Simulation summary

With DFT-r2SCAN, we obtain for GaNTi2 (#194) (species: N2) a mean energy to give off all its N2 of 7.85 eV per molecule and a mass that it can give off as N2 of 7.8 %.
With DFT-r2SCAN, we obtain for NSiV3 (#63) (species: N2) a mean energy to give off all its N2 of 5.27 eV per molecule and a mass that it can give off as N2 of 7.2 %.